First-principles data

crystal & symmetry & theory & cell volume per atom [Å³/atom] \\
\hline
EuAgW$_2$O$_8$ & C2/m & DFT-r2SCAN & 13.1 \\